DFT results

Task: estimate the HSE06 result for interstitial Ir in 4H-SiC [P63mc] (4H polytype, charge 0, spin 1/2, about C1 symmetry, nucleus: Ir with 3 C at 1.93 to 2.15 Å and 5 Si at 2.14 to 2.60 Å, part of the defect, 1.93 Å from the atom with the most spin) (remark: transition-metal guests' couplings missed their lab check; the orbital term is left out, and may be large; the isotropic part lacks core polarization; in a test radical the isotropic part was over 25% off the all-electron value).
Answer: anisotropic ¹⁹³Ir hyperfine constant b (A∥ = a + 2b) -10.8 MHz

Task: estimate the DD-PBE0 on HSE06 geometries result for Ir on Si's site in alpha-quartz SiO2 [P3221] (charge -2, spin 1/2, about C1 symmetry, nucleus: Ir with 4 O at 1.98 to 2.05 Å, part of the defect and with the most spin) (remark: transition-metal guests' couplings missed their lab check; the orbital term is left out, and may be large; the isotropic part lacks core polarization).
Answer: anisotropic ¹⁹³Ir hyperfine constant b (A∥ = a + 2b) -23.2 MHz